First-principles data

[RPBE] Pd4Ag3 (Immm), (017) surface (remark: on (017), next to Ag and Pd): dissociative chemisorption energy of O2 with fragments on neighbouring sites at the RPBE level = -1.04 eV
[RPBE] L21 InPd2Y (110) surface (remark: on (110), next to In, Pd and Y): dissociative chemisorption energy of O2 with fragments on neighbouring sites at the RPBE level = -5.43 eV